{"compound": "Mo3Se4", "space_group": "P63/m", "method": "r2SCAN+rVV10", "remark": "the magnetic order is undecided", "highest magnetic moment on any atom [μB]": 0.32, "saturation magnetic polarisation J_s [T]": 0.04, "magnitude of the spin polarisation P at the Fermi energy [%]": 26, "energy gain of the FM state over the most stable alternative spin configuration [meV per magnetic atom]": -1}
{"compound": "Gd2Zn", "space_group": "I4/mmm", "method": "r2SCAN", "highest magnetic moment on any atom [μB]": 7.42, "saturation magnetic polarisation J_s [T]": 2.33, "magnitude of the spin polarisation P at the Fermi energy [%]": 30, "energy gain of the FM state over the most stable alternative spin configuration [meV per magnetic atom]": 23}
{"compound": "CoNi7", "space_group": "Fm-3m", "method": "r2SCAN", "highest magnetic moment on any atom [μB]": 1.96, "saturation magnetic polarisation J_s [T]": 0.95, "magnitude of the spin polarisation P at the Fermi energy [%]": 72, "energy gain of the FM state over the most stable alternative spin configuration [meV per magnetic atom]": 38}
{"compound": "Ni3O2(O2)3", "space_group": "R-3", "method": "r2SCAN", "highest magnetic moment on any atom [μB]": 1.10, "saturation magnetic polarisation J_s [T]": 0.47, "magnitude of the spin polarisation P at the Fermi energy [%]": 100, "energy gain of the FM state over the most stable alternative spin configuration [meV per magnetic atom]": 20.6}